- (11-20)-oriented Li2HCl surface [R-3m], 5.0 Å film: DFT-r2SCAN (remark: doubtful) minimum atomic pair distance r_min 2.006 Å
- AgInSTe [Cc], (010) surface, 13.0 Å film: HSE12 computed min. direct gap 2.126 eV
- (10-10)-oriented ScHfP2 surface [R-3m], 10.6 Å film: DFT-r2SCAN electronic DOS in a window of about ±0.2 eV centered on the Fermi energy 0.464 states/eV per atom
- MnPd3 [P63/mmc], neutral interstitial carbon, 24-atom cell, Pd-rich: DFT-r2SCAN defect formation energy 1.23 eV
- Cs2SbOF5 [I4mm]: HISS (remark: doubtful) harmonic average of the effective mass of holes over crystal directions 3.551 m_e
- α-SrTa2O6: N12-SX computed max. energy gap near EF 5.060 eV, computed E_gap (HOMO-LUMO) 5.060 eV; vs lab value: band gap = 4.4 eV (orthorhombic)
- Cd4HgS4Se [R3m]: DFT-HSE06 unit-cell parameter a 4.203 Å, cell length c 51.48 Å, ρ 5.423 g/cm³, average distance from each atom to its closest neighbor 2.560 Å, minimum atomic pair distance r_min 2.544 Å
- NaMg2AlSe2S2 [Fmm2]: DFT-PBEsol (remark: doubtful) harmonic average of the effective mass of holes over crystal directions 1.602 m_e
- WPt6Ni [P4/mmm], gold replacing platinum (next to 8 Pt and 4 W), 1 in 24: HISS electronic DOS in a window of about ±0.4 eV centered on the Fermi energy 0.365 states/eV per atom, electron spin polarization in an energy window around EF -23.60 %, cell spin magnetic moment 5.346 μB, max. atomic spin moment ms 0.989 μB
- (0001)-oriented TiMo4 surface [R-3m], 9.1 Å film: optB86b-vdW electronic DOS in a window of about ±0.2 eV centered on the Fermi energy 0.799 states/eV per atom
- SrBi2O6 [P-31m], zinc replacing bismuth, 1 in 6: DFT-HSE06 computed E_gap (HOMO-LUMO) 1.128 eV, cell spin magnetic moment 3 μB, max. atomic spin moment ms 0.407 μB
- CsNa2SbSe4 [I-42m], phosphorus replacing selenium, 1 in 16: HLE16 computed max. energy gap near EF 1.194 eV, computed E_gap (HOMO-LUMO) 1.194 eV
- Th2S2SeH2, Ce substituting for Th in a sheet, 12.5% Ce: DFT-HSE06 (remark: doubtful) IP 7.87 eV
- LaZrGe [I4/mmm]: DFT-PBEsol electronic DOS in a window of about ±0.4 eV centered on the Fermi energy 1.196 states/eV per atom
- Y6C2PS3 [C2/m]: DFT-r2SCAN electronic DOS in a window of about ±0.4 eV centered on the Fermi energy 0.162 states/eV per atom
- (1 0 0)-oriented La2FeAlO6 surface [I4/m], 8.1 Å film: r2SCAN+rVV10 (remark: not the ground state; doubtful: it includes the strain energy of another functional's geometry) specific surface energy 1.45 J m-2
- MgCdS2 [P-4m2]: DFT-r2SCAN computed max. energy gap near EF 2.633 eV, computed E_gap (HOMO-LUMO) 2.633 eV
- HfZr4TiN6 [P3m1], molybdenum replacing zirconium (site 1 of 4), 1 in 16: r2SCAN+rVV10+SOC electronic DOS in a window of about ±0.4 eV centered on the Fermi energy 0.340 states/eV per atom
- (1 0 0)-oriented LaNi2GeN surface [Cmcm], 7.3 Å film: vdW-DF-C09 (remark: doubtful: it includes the strain energy of another functional's geometry) specific surface energy 2.00 J m-2
- (11-20)-oriented HgSnBi2 surface [R-3m], 6.6 Å film: r2SCAN+rVV10 (remark: doubtful) work function Φ 4.02 eV
- BaTeSe [Imm2], neutral barium vacancy (next to 3 Se and 4 Te), 36-atom cell: DFT-r2SCAN electronic DOS in a window of about ±0.4 eV centered on the Fermi energy 0.244 states/eV per atom
- NiGa4Al [I4/mcm], In substituting for Ga, 1 in 16: DFT-PBEsol (remark: doubtful) electronic DOS in a window of about ±0.4 eV centered on the Fermi energy 0.232 states/eV per atom
- SnGeSSe3 [P21/m], freestanding sheet, 1 layer: r2SCAN+D3(BJ) cleavage energy 0.30 J m-2
- (11-20)-oriented Ga3Al2P2Sb3 surface [R3m], 6.2 Å film: DFT-r2SCAN computed band-gap energy 0.47 eV
- NpS2 [P4/nmm]: DFT (LDA) electronic DOS in a window of about ±0.4 eV centered on the Fermi energy 1.962 states/eV per atom, electron spin polarization in an energy window around EF 84.03 %, max. atomic spin moment ms 3.205 μB
- cubic TiAl3, iridium replacing titanium, 11.1% Ir: OFR2 electronic DOS in a window of about ±0.4 eV centered on the Fermi energy 0.499 states/eV per atom
- Zr2Se [P63/mmc], (11-20) surface, 6.9 Å film: DFT-HSE06 electronic DOS in a window of about ±0.2 eV centered on the Fermi energy 0.544 states/eV per atom
- WIr2Al8 [Immm], (001) surface, 5.5 Å film: r2SCAN+SOC work function Φ 4.54 eV
- Ag2Al [Cm]: HISS electronic DOS in a window of about ±0.4 eV centered on the Fermi energy 0.225 states/eV per atom
- InGaAs2 [Cmmm]: DFT-HSE06 G_Hill 27.90 GPa, modulus of elasticity (Hill average) 72.25 GPa, Poisson's ratio (Voigt–Reuss–Hill average) 0.295, Vickers hardness predicted by an empirical model 4.213 GPa, vL (polycrystal) 4.317 km s⁻¹, transverse acoustic velocity vT in polycrystalline form 2.329 km s⁻¹
- wurtzite MgTe [P63mc]: DFT-HSE06 computed max. energy gap near EF 3.353 eV, computed E_gap (HOMO-LUMO) 3.353 eV; vs lab value: band gap = 3.49 eV (β, wurtzite, direct)
- Li2GeS3 [Imm2]: PBEsol+D3 computed band-gap energy 1.22 eV